r2SCAN+D4 run on Zn3SSeTe (Imm2, #44), point defect I_{Se}, 1 out of 5 finished: substitution energy = 2.10 eV
HSE06 run on ilmenite nickel(II) titanate, point defect Sn_{Ni}, doped with 25% tin (remark: not the ground state) finished: calculated widest band gap in the vicinity of the Fermi level = 2.421 eV, calculated highest occupied to lowest unoccupied eigenvalue gap = 2.421 eV, total magnetization of the cell = 6 μB, highest spin moment of any atom = 1.755 μB
PBEsol run on Pd7CuAs2 (I4/mmm, #139), point defect Ge_{As}, 1 out of 6 (remark: doubtful: it relaxed to a cell whose proportions differ from the given one's by over 8%) finished: electronic DOS in a window of about ±0.4 eV centered on the Fermi energy = 0.476 states/eV per atom
r²SCAN run on MoSi2-type Ti2Pd, point defect Al_{Ti}, 1 out of 18 finished: a-axis length = 3.082 Å, length of lattice vector c = 10.01 Å, mean distance between the dopant and its 14 nearest neighbours = 2.927 Å, atomic volume change ΔΩ/Ω0 = -0.516 %
r²SCAN run on La2Rh2Au (100) (P4/mbm, #127), slab thickness = 3.7 Å finished: average nearest-neighbor distance = 2.625 Å, vertical distance between the film's topmost and bottommost nuclei = 2.178 Å, smallest interatomic separation = 2.614 Å
vdW-DF-cx run on V3Ir (Fm-3m, #225) (remark: doubtful: it includes the strain energy of another functional's geometry) finished: E_f = -0.41 eV per atom
HSE06 run on Sr2YSbO6 (P21/c), (010) surface, 8.8 Å film finished: calculated direct band gap = 3.873 eV
PBEsol run on BaPdCu5P2 (P4/mmm, #123), point defect As_{P}, 1 out of 8 finished: substitution energy = 0.29 eV
SOGGA run on Rb2SiH5F (I4mm), neutral Rb vacancy, 36-atom cell (remark: doubtful: the moment doesn't fit the electron count, so bands are partly filled on this k-mesh) finished: total magnetization of the cell = 0.782 μB, highest spin moment of any atom = 0.024 μB
r²SCAN run on Mo2CuAl3 (P6_3/mmc, #194) finished: electronic DOS in a window of about ±0.4 eV centered on the Fermi energy = 0.456 states/eV per atom
r²SCAN run on wolframite-type scandium tantalate finished: strong-absorption edge at α = 10 × 10⁴ cm⁻¹ = 4.908 eV, optical reflectance for 589 nm light = 14.77 %, n at 589 nm = 2.248, Im(ñ) at 589 nm = 0.000, n at 193 nm = 2.449, Im(ñ) at 193 nm = 1.587
r2SCAN+D3(BJ)+SOC run on Y5Ag (P4/mmm), (110) surface, 10.0 Å film finished: work function Φ = 2.82 eV
PBEsol+SOC run on SrNiH6 (R-3m, #166) finished: calculated widest band gap in the vicinity of the Fermi level = 1.881 eV, calculated highest occupied to lowest unoccupied eigenvalue gap = 1.881 eV
HISS+SOC run on CsAc2F7 (100) (Cmmm, #65), slab thickness = 15.5 Å finished: calculated direct band gap = 8.096 eV
r²SCAN run on Pt8Zn4Si3Ge (Cm, #8) finished: E_f = -0.60 eV per atom
PBEsol run on Ba2LaO3, (001) film, ~12 Å thick, indexed on the ordered crystal's axes, outermost Ba replaced by Sr finished: electronic DOS in a window of about ±0.2 eV centered on the Fermi energy = 0.357 states/eV per atom